DFT results

* silicon–hydrogen bond hydrolysis by liquid water for silicon modeled as a Si(SiH3)(OH)2-H cluster, extra explicit H2O: 3, medium: pure water, mechanism: associative: B3LYP-D4/C-PCM (remark: this method missed its lab check) ΔG at 25 °C from the lower to the upper of the two points defining the ωB97M-V barrier 100.8 kJ mol⁻¹
* isolated neutral Mg–Bi diatomic system, head-on impact, CM-frame energies, lowest electronic state obtained: scalar-relativistic ωB97M-V (remark: not checked against measurements) distance of closest approach r0 at E = 300 eV 0.818 Å, distance of closest approach r0 at E = 1000 eV 0.570 Å, distance of closest approach r0 at E = 3000 eV 0.3941 Å
* bare Ru(0001), C atom (in CH3; bonded to 3 H, and to 3 Ru of the surface) of reacted HfCp2Me2 (split into C11H13Hf (on Ru) and CH3 (on Ru)), coverage 0.99 per nm²: PBEsol ΔSCF on r²SCAN+rVV10 geometries (remark: its lab check passed, but had no case like this; other products may be lower) C 1s core-electron binding energy (CEBE) from EF on a scale anchored to one measured line 284.37 eV
* oxygen vacancy occupied by two hydrogen atoms in low-density amorphous InGaZnO4 (4.75 g/cm³), mean across sites: HSE06 + transition-state theory with r²SCAN prefactors (remark: a learned potential made the glass; not checked against measurements; a larger cell would probably lower r2SCAN's barrier at some sites) log10 hop frequency per second over the lowest barrier taking two H bonded to metals to one H bonded to a metal plus a hydroxyl, charge 0, 100 °C -4.2, log10 hop frequency per second over the lowest barrier taking two H bonded to metals to one H bonded to a metal plus a hydroxyl, charge 0, 250 °C 0.8, log10 hop frequency per second over the lowest barrier taking two H bonded to metals to one H bonded to a metal plus a hydroxyl, charge 0, 400 °C 3.6
* bare AlN (10-10) substrate, surface N atom (bonded to 3 Al, and to Mo of the adsorbate; 0.1 Å above the adsorbate-free surface's top heavy atom) beside intact adsorbed MoO2Cl2, θ = 1.08 nm⁻²: r²SCAN ΔSCF on r²SCAN+rVV10 geometries (remark: its lab check passed, but had no case like this; partly dissociated, with a bond stretched by over 18%; at best metastable, as a reacted form is lower) N 1s BE (vs. E_vac of the adsorbate-free surface, one-point calibration to experiment) 402.23 eV, XPS chemical shift of N 1s from the substrate component 1.13 eV, initial-state term of ΔEB(N 1s) relative to the substrate line 1.39 eV, final-state term of ΔEB(N 1s) relative to the substrate peak -0.26 eV
* YPd2Si in Pnma, r2SCAN structure, axes c < b < a: PBEsol + Boltzmann transport with a constant mean free path (remark: the same calculation in r2SCAN missed its lab check; so anisotropic that a polycrystal's value can lie far from the mean) apparent charge-carrier density from the modulus of the mean Hall constant at 295 K 1.99 ×10²² cm⁻³, μH/λ at 295 K (mean free path λ in nm) 1.08 cm²/(V s)
* aqueous GeCl(OH)2-OGeH3 + H3PO4 reaction (Ge–O cleavage, GeO2 cluster model), associative pathway, 3 additional explicit waters, etchant concentration 1 mol/L: ωB97M-V/C-PCM//B3LYP-D4 (remark: this method missed its lab check; in ωB97M-V/SMD it lies below a neighboring minimum, so is no barrier from that side) G_rel of the 3rd TS (Ge-O bond-breaking step, T = 25 °C, zero at isolated reactants) 32.0 kJ mol⁻¹
* single W adatom on W(110) with a 3:1 W:Ru mixed surface layer: transition-state theory on PBEsol with r²SCAN+rVV10's prefactor (remark: not checked against measurements; the added element's arrangement is assumed) per-path rate constant for hopping in the lowest-barrier direction at 25 °C 7.3e-11 s⁻¹, per-path rate constant for hopping in the lowest-barrier direction at 100 °C 2.4e-06 s⁻¹, per-path rate constant for hopping in the lowest-barrier direction at 250 °C 0.34 s⁻¹, per-path rate constant for hopping in the lowest-barrier direction at 400 °C 240 s⁻¹
* rs-MgO, (111) film clamped to the lattice of NbN, space group R-3m, pseudocubic axes a ≤ b ≤ c: PBEsol on r²SCAN+rVV10 geometries (remark: not checked against measurements) site-averaged aa component of the Mg Born effective charge tensor 2.00 e, bb component of the Born effective charge tensor averaged over Mg sites 2.00 e, average c-axis Born charge of magnesium 2.00 e, site-averaged aa component of the O Born effective charge tensor -2.00 e, bb component of the Born effective charge tensor averaged over O sites -2.00 e, average c-axis Born charge of oxygen -2.00 e
* α-PbO2-type (TiO2)_12 cell with Mg occupying 4 and Ta occupying 8 of the Ti positions, lowest-energy configuration found, zero stress: HSE06 on r²SCAN+rVV10 geometries (remark: the same calculation in r2SCAN+rVV10 missed its lab check; these methods wrongly put other TiO2 phases below rutile; the α-PbO2-type cell's phonons weren't tested) E_rel (rutile reference) 38.0 meV per formula unit
* bare TiN(100), C atom (bonded to H and 2 C, and to Ti of the surface) of intact adsorbed CoCp(CO)2, coverage 0.86 per nm²: RPBE ΔSCF on r²SCAN+rVV10 geometries (remark: not checked against measurements; partly dissociated, with a bond stretched by over 18%) core-level C 1s binding-energy shift (relative to C bonded to H, 2 C and Co in gaseous CoCp(CO)2, after adding the adsorbate-free surface's work function) -4.18 eV
* Al1 Co1 in Pm-3m, freestanding [110]-oriented nanowire, 0.66 nm in diameter,, 12 atoms per unit cell, composition Al6Co6: r²SCAN on rescaled PBEsol geometries (remark: not checked against measurements) energy ΔE above the bulk crystalline phase (T = 0 K) 1.221 eV per atom, excess energy normalized by the nominal surface area at 0 K 2.86 J m-2
* pristine Mo(110), MoO2Cl2 adsorbed on a full inhibitor layer of acetic acid (bound by AcOH → C2H3O* + O* + ½ H2; 3.9 per nm²), less one molecule per cell,, simulation cell cross-section 1.54 nm²: r²SCAN+rVV10 (remark: not checked against measurements) molecular ΔE_ads (negative for binding) -2.67 eV
* unimolecular decomposition of PtO(OH)(g) to Pt(OH)(g) and O(g): B2GP-PLYP-D3(BJ)//ωB97X-D3(BJ) (remark: not checked against measurements; spin-contaminated) bond dissociation energy at 0 K 4.26 eV
* ZrO2:Y (Pca2₁, 6.25% cation-site substitution, 1.56% of O sites vacant for charge balance), coherent with the (111) plane of the polar phase at 0% biaxial strain, in its own most stable orientation, one SQS supercell (Zr30Y2O63): r²SCAN+rVV10 cell volume divided by the number of cation sites 34.27 Å³, average in-plane stress (positive = tensile, negative = compressive) 0.1 GPa
* gaseous ReF6, name: rhenium hexafluoride: ωB97X-D3(BJ) Hirshfeld charge of the rhenium atom 0.92 e, Hirshfeld q_min(F) -0.17 e, highest Hirshfeld charge on any F atom -0.15 e, Hirshfeld Nα − Nβ for the Re atom 0.72, least positive Hirshfeld spin population of any fluorine atom 0.04, highest Hirshfeld spin population among the fluorine atoms 0.07
* otherwise clean Ge(001)-2×1 with in-plane strain ε∥ = +1.5%, reaction Cl* + H* → HCl(g) (recombinative desorption) at the two atoms of one dimer (Ge-Cl and Ge-H), periodic surface cell, 2.64 nm²: transition-state theory on r²SCAN+rVV10 (remark: this method missed its lab check on barriers; the products lie above the transition state) base-10 logarithm of the barrier-crossing rate constant in s⁻¹ at 300 °C -0.9, base-10 logarithm of the barrier-crossing rate constant in s⁻¹ at 400 °C 1.2, base-10 logarithm of the barrier-crossing rate constant in s⁻¹ at 500 °C 2.7
* an isolated pair of neutral Fe and Pb atoms, lowest electronic state found, relative to the separate atoms: scalar-relativistic MP2 (remark: not checked against measurements; lacks spin-orbit coupling, which matters here) interaction energy ΔE_int at 1.1 Å 124.1 eV, interaction energy ΔE_int at 1.2 Å 81.43 eV, interaction energy ΔE_int at 1.8 Å 5.342 eV, interaction energy ΔE_int at 2 Å 1.622 eV, interaction energy ΔE_int at 2.2 Å 0.043 eV, interaction energy ΔE_int at 2.4 Å -0.683 eV
* gas-phase dissociation c-C4H2F6⁺ (rearranged) → C4HF6⁺ (SMILES FC1(F)[CH]C(F)(F)C1(F)F) (rearranged) + H, parent molecule: 1,1,2,2,3,3-hexafluorocyclobutane: ωB97M-V//ωB97X-D3(BJ) (remark: not checked against measurements) dissociation energy D_0 2.10 eV
* zinc-blende GeSi in F-43m, Co on Ge's site, with the pure elements as reservoirs: DFT-HSE06 (remark: a hybrid suits this metal reservoir poorly; not checked against measurements) defect formation energy at mid-gap 1.90 eV, q minimizing the formation energy E_f(q) at EF = Eg/2 above the VBM 0.00 e, defect formation energy of the 0 charge state for EF at the valence band edge 1.90 eV, defect formation energy of the -1 charge state for EF at the valence band edge 2.48 eV, defect formation energy of the -2 charge state for EF at the valence band edge 3.36 eV
* amorphous oxide with a metal composition of In:Ga:Zn = 3:1:1, O atom (bonded to 4 In; 3.35 Å from the defect) at interstitial H (charge -1; as H on metal; nearest metals In at 1.9 Å, In at 2.0 Å, In at 2.7 Å, Zn at 2.9 Å and In at 3.2 Å): DFT-r2SCAN (remark: not checked against measurements; a learned potential made the glass; usually not the lowest form at this charge; includes a lasting rearrangement of the glass; without the cell's charged background, about 0.2 eV higher per unit of positive charge; with the core hole its sign may differ) O 1s BE shift (initial state only) vs. mean O BE of the defect-free film 0.00 eV, change in the atom's initial-state O 1s binding energy on introducing the defect -0.03 eV
* Al in Fm-3m, freestanding [110]-oriented nanowire, 0.66 nm in diameter,, periodic cell containing 6 atoms: DFT-r2SCAN average bond length change upon relaxation from the ideal cut -1.0 %, maximum internuclear distance across the wire 6.0 Å
* the gas-phase reaction IrO3 → IrO2 + O: rev-vdW-DF2//PBE0-D3(BJ) (remark: not checked against measurements) ΔrH(298 K) 498.8 kJ mol⁻¹
* elementary step NHNH* → 2NH* on the Ir(111) surface: r²SCAN+rVV10//rev-vdW-DF2 (remark: not checked against measurements) reaction energy with each species adsorbed separately -1.66 eV